First-principles data

We ran HSE06 on CrO(OH) [R3m] and found that its calculated least direct gap is 4.92 eV.
We ran r2SCANh on Lu2MgO6Ti [Cm] and found that its calculated least direct gap is 3.15 eV, its density is 7.11 g/cm³ and its energy above competing phases is 29 meV/atom.